Simulation summary

## ZnTi2O (#11), neutral native Ti interstitial, calculated in a cell of 32 atoms
r2SCAN results
maximum host-atom displacement: 1.043 Å

## Zr2InC (R-3m), neutral B interstitial, 52-atom cell
r2SCAN results
maximum host-atom displacement: 0.183 Å

## Cs3H2F (#164), neutral native Cs interstitial, calculated in a cell of 24 atoms
r2SCAN results
maximum host-atom displacement: 0.778 Å

## Rb2Li4SbBi (#25), neutral native Rb interstitial, calculated in a cell of 32 atoms
PBEsol results
maximum host-atom displacement: 0.886 Å

## InGaAl3P5 (Cm), neutral In interstitial, 30-atom cell
r2SCAN results
maximum host-atom displacement: 1.165 Å

## BeAs2 (#14), neutral native As interstitial, calculated in a cell of 48 atoms
r2SCAN results
maximum host-atom displacement: 0.919 Å

## LaRuGe (P4/nmm), neutral H interstitial, 24-atom cell
r2SCAN results
maximum host-atom displacement: 0.100 Å

## BaHBr2 (#10), neutral O at an interstitial site, calculated in a cell of 32 atoms
HSE06 results
maximum host-atom displacement: 0.550 Å